First-principles data

At the DFT-PBEsol level, WRuCu2 in Amm2 shows a formation enthalpy of 0.22 eV per atom.
According to r2SCAN+D4, Li8SF6 in R-3 has a formation enthalpy of -2.76 eV per atom.
At the optB88-vdW level, Al2CTe in I-42d shows a formation enthalpy of -0.31 eV per atom.
At the optB88-vdW level, Mg2Nb2Ti in I4/mmm (remark: doubtful: it includes the strain energy of another functional's geometry) shows a formation enthalpy of 0.13 eV per atom.
At the PET-OMat-S (machine-learned potential) level, AuAgBaSiSe4 in C2 shows a formation enthalpy of -0.77 eV per atom.
At the DFT-PBEsol level, BaNiBr6 in R-3m shows a formation enthalpy of -1.09 eV per atom.
According to PET-MAD-S 1.6 (machine-learned potential), Cs2SeF2Cl4 in I4/mmm has a formation enthalpy of -1.71 eV per atom.
According to DFT-r2SCAN, BeNa2GeS4 in I-4 has a formation enthalpy of -1.06 eV per atom.
According to DFT-HSE06, Zn2RhGd3 in P4/mmm has a formation enthalpy of -0.50 eV per atom.
At the vdW-DF-cx level, SnZrScC in P-3m1 shows a formation enthalpy of -0.87 eV per atom.
According to DFT-PBEsol, Nb5Ta2 in I4/mmm has a formation enthalpy of 0.00 eV per atom.
At the DFT-HSE06 level, NbMo3 in Cmcm (remark: doubtful: it includes the strain energy of another functional's geometry) shows a formation enthalpy of -0.08 eV per atom.